Simulation summary

Mg3ZnO4 [Cmmm] by HSE06@PBE -> calculated smallest direct gap 5.359 eV
cubic RbSrLaTeO6 [F-43m, No. 216], (111) biaxial strain, ε = -0.8% by HSE06@PBE (remark: doubtful: the cells may differ in a second way, such as a distortion that only some of them made, so their differences needn't come from the stated change) -> calculated smallest direct gap 4.748 eV
LiICl2 [R-3m], at 4.5 GPa by PBE+SOC -> calculated smallest direct gap 1.722 eV
KRbSn2O3 [R-3m], +0.8% biaxial strain in the (0001) plane by HSE06@PBE -> calculated smallest direct gap 1.593 eV
hexagonal Ga2SeS [P-6m2, No. 187], (0001) biaxial strain, ε = -1.2% by rev-vdW-DF2 -> calculated smallest direct gap 1.243 eV
orthorhombic GeSnO4 [Cmmm, No. 65], same cell size and shape as HfSnO4 by SCAN (remark: doubtful: the gap is so narrow that the bands may be crossed or inverted) -> calculated smallest direct gap 0.031 eV
tetragonal WSO6 [P4mm, No. 99] by HSE06 -> calculated smallest direct gap 2.758 eV
c-Si by B3PW91 -> calculated smallest direct gap 3.836 eV; vs measured: smallest direct gap 3.5 eV (single crystal, approximate)
GeBi2STe3, sheet, +3% uniaxial strain in its plane, at right angles to a shortest lattice vector by HSE06 -> calculated smallest direct gap 0.543 eV
AlPb2NbO6 [Pmm2], on the lattice of ScPb2NbO6 by r2SCAN -> calculated smallest direct gap 2.517 eV
PtPdS4 [P21/c] by PBE0@PBE -> calculated smallest direct gap 2.587 eV
SrPbZr2O6 [I-42m], +1.5% biaxial strain in the (001) plane by PBEsol -> calculated smallest direct gap 3.312 eV